DFT results

| Formula | Method | Result |
|---|---|---|
| interface of Ge with ZnS$_{1-x}$Se$_{x}$ (x = 0.75), (110) orientation, at the in-plane lattice constant of Ge | HSE06 + SOC | ΔE$_{v}$ (first layer relative to the second layer) 1.630 eV; computed E$_{g}$(first layer) 0.716 eV; computed E$_{g}$(second layer) 2.370 eV |
| GeTe(11$\bar{2}$0) (R3m) on top of B$_{4}$C(010) (Cm) | r2SCAN+rVV10 with HSE06 band edges | ΔE$_{v}$ (film relative to the substrate) 1.61 eV; ΔE$_{c}$ (film relative to the substrate) -1.47 eV |